{"formula": "ferrous pseudobrookite (FeTi2O5)", "case": "temperature: 166", "xc": "Boltzmann equation in r²SCAN+U", "average phonon linewidth-to-frequency ratio at 166 K from the Boltzmann transport equation with r2SCAN+U [%]": 1.41, "κC/(κP + κC) at T = 166 K (r2SCAN+U phonon BTE) [%]": 2.07}